Calculated properties

With r²SCAN+U, we obtain for FeRu3O6 in Cmmm a ρλ figure of merit along the worst transport axis of 31.5 ×10⁻¹⁶ Ω m² and a degree of transport spin polarisation of -43 %.